* low-density a-InGaZnO4 (ρ = 5.53 g/cm³), O atom (bonded to 3 Ga at 1.85 to 1.92 Å), defect-free, quenched sample 8: HSE06 on r²SCAN geometries (remark: such values missed their lab check; a learned potential made the glass) ¹⁷O quadrupole coupling constant (C_Q) 5.55 MHz
* amorphous multicomponent oxide with In, Ga and Zn cations in a mole ratio of 1:4:1, O atom (of a hydroxyl; neighbours Ga at 1.92 Å (which has 5 O), Ga at 2.04 Å (5 O), In at 2.55 Å (6 O); H at 0.991 Å; 0.99 Å from the defect) at interstitial H (charge -1; as a hydroxyl; nearest metals Ga at 2.4 Å, Ga at 2.5 Å, In at 2.6 Å, Ga at 2.7 Å and In at 2.9 Å): r²SCAN (remark: such values missed their lab check; a learned potential made the glass; metals trap two of the electrons, and in HSE06 such forms are almost never as stable as charge +1; includes a lasting rearrangement of the glass; the sign means little, as η is near 1) ¹⁷O quadrupole coupling constant (C_Q) 4.54 MHz, quadrupole asymmetry parameter η 0.99